Crystal, Symmetry, Theory, Remark, ω_max(Γ) [cm^-1]
SrPdSb, "P63/mmc, hexagonal", PBEsol, without LO-TO splitting, 205